{"compound": "Rh2Si", "space_group": "Pnma", "system": "interstitial Si", "method": "r²SCAN", "remark": "this method missed its lab check on diffusion in compounds", "activation energy for diffusion along c (formation + migration), stoichiometric crystal at 300 °C [eV]": 5.04}
{"compound": "Si vacancy on the Ir/Si-terminated (010) surface of MnP-type IrSi", "system": "bulk-truncated surface", "method": "RPBE", "remark": "the same calculation in r2SCAN missed its lab check on pure metals' adatoms; the perfect crystal would probably distort at 0 K; a lower path may exist; this ideal face wouldn't be stable in equilibrium; the crystal distorts easily, so it may depend on the cell; may not be converged with the cell's size", "diffusion activation energy parallel to [100], including the defect formation energy, for the stoichiometric crystal at 300 °C [eV]": 1.60, "E_a of diffusion ⊥ [100], formation energy included, stoichiometric crystal at 300 °C [eV]": 1.66}